Simulation summary

Sr2YAgSe4 [P2/m] | hybrid DFT (HSE06) | bulk modulus K 52 GPa
RhSn4 [Ccce] | DFT-PBEsol | bulk modulus K 77 GPa
ZrTa3W8 [P3m1] | DFT (r2SCAN) | bulk modulus K 255 GPa
Mo2V3Co [R-3m] | DFT (r2SCAN) | bulk modulus K 238 GPa
TiAl12 [Im-3] | PET-OMat-S (machine-learned potential) | bulk modulus K 76 GPa
La2Pd2Cu [Immm] | PET-OMat-S (machine-learned potential) | bulk modulus K 73 GPa
Mg2PbSiP4 [I-4] | DFT-PBEsol | bulk modulus K 63 GPa
Mg2Zn3S2O3 [P1] | DFT (r2SCAN) | bulk modulus K 104 GPa
TaAu2 [Cmmm] | DFT (r2SCAN) | bulk modulus K 208 GPa
AuRhGeSeS3 [C2/m] | MACE-MPA-0 (machine-learned potential) | bulk modulus K 85 GPa
La4PdSeSO [P-1] | MACE-MPA-0 (machine-learned potential) | bulk modulus K 69 GPa
Mn2Pd3 [I4/mmm] | DFT-PBEsol (remark: not the ground state) | bulk modulus K 161 GPa
ordered InP0.2As0.8 [I4/mmm] | MACE-MPA-0 (machine-learned potential) | bulk modulus K 66 GPa
La3Zn2Al [P4/mmm] | PET-OMat-S (machine-learned potential) | bulk modulus K 46 GPa
YScZnIn [F-43m] | PET-OMat-S (machine-learned potential) | bulk modulus K 64 GPa
BaLaAsSe [R3m] | DFT (r2SCAN) | bulk modulus K 51 GPa
Ru2GeSn [P4/mmm] | DFT-PBEsol | bulk modulus K 213 GPa
CaMgNi2In4 [Amm2] | PET-OMat-S (machine-learned potential) | bulk modulus K 63 GPa
Cd2Zn6SeS5Te2 [Cm] | PET-OMat-S (machine-learned potential) | bulk modulus K 54 GPa
YTiO3 [R3c] | DFT-PBEsol | bulk modulus K 165 GPa; vs experiment: YTiO3 (GdFeO3-type perovskite, Pnma): bulk modulus = 163 GPa (isothermal, from high-pressure compression)
La5AgPb3 [P63/mcm] | SevenNet-0 (machine-learned potential) | bulk modulus K 44 GPa
In3Au2SbP4 [Cm] | MACE-MPA-0 (machine-learned potential) | bulk modulus K 63 GPa
ScCuSe2 [P2/m] | PET-OMAD-S (machine-learned potential) | bulk modulus K 66 GPa
Ni8SiGe7 [R3] | PET-OMat-S (machine-learned potential) | bulk modulus K 131 GPa
BaIrRhCu [R3m] | PET-OMat-S (machine-learned potential) | bulk modulus K 78 GPa
AlIn2GaP3Sb [Pm] | DFT-PBEsol | bulk modulus K 66 GPa
Ti5Pt [P2/m] | EAM (force field) | bulk modulus K 132 GPa
ordered Ga0.5Al0.5Bi [I-42d] | PET-OMat-S (machine-learned potential) | bulk modulus K 35 GPa
Pt10CuAg [Cm] | EAM (force field) | bulk modulus K 251 GPa
YSiO [R-3m] | MACE-MPA-0 (machine-learned potential) | bulk modulus K 100 GPa
TlInF3 [C2/m] | DFT-PBEsol | bulk modulus K 28 GPa
LaY2In6 [P6/mmm] | PET-OMAD-S (machine-learned potential) | bulk modulus K 56 GPa